PBE0-D3(BJ) gives the gas-phase reaction TeMe(hmds) → TeMe + hmds (hmds: bis(trimethylsilyl)amido) a r(Te-N), leaving ligand, reactant geometry of 2.042 Å, a total Wiberg-Mayer bond index to the leaving ligand of 0.89, a relaxed force constant of the bond that breaks of 265 N/m, a Bader charge of the leaving ligand in the reactant of -0.45 e and an unrelaxed electronic dissociation energy of 280 kJ mol⁻¹.